First-principles data

Sc2InAl2N5 in R-3m, [0001] axis strained by +2%, remaining dimensions unchanged; PBEsol; theoretical band gap: 1.35 eV
Li4SrSe2I2 in P4/mmm, -2% uniaxial strain along [110]; HSEsol; theoretical band gap: 2.93 eV
cubic RbMnF3; HSEsol; theoretical band gap: 5.33 eV
Ba2SrTi3O9 in Cm, biaxial ε∥ = +0.5%, (001) plane; r2SCAN; theoretical band gap: 2.59 eV
GeSi2N4 in P21/m; rSCAN; theoretical band gap: 4.27 eV
2H-SnS2 in P-3m1, (0001)-plane biaxial strain: +2.4%, cell clamped out of plane; HSE06@PBE; theoretical band gap: 1.91 eV; vs measured: SnS2 (P-3m1): band gap 2.22 eV (single crystal, n-type, grown by chlorine vapor transport)
PbO, 2D sheet; HSE06; theoretical band gap: 3.59 eV
Li2TaPO6 in R-3; r2SCANh; theoretical band gap: 4.87 eV